Crystal & System & Functional & Remark & E$_{ea}$ relative to the bulk conduction-band edge (mean of both sides) [eV] \\
\hline
a free-standing (0001) film of 4 cation layers cut from hexagonal (P-3m1) La2O3 & indexed on a 3.9 × 3.9 × 6.1 Å cell, 2×2 cell, with 1 H2O taken up on each face per 53 Å² cell & HSE06 on r2SCAN+rVV10 geometries & not checked against measurements; it may have no barrier to the lower form; sensitive to the arrangement of H; only metastable; the k-mesh can miss a band edge & 0.29 \\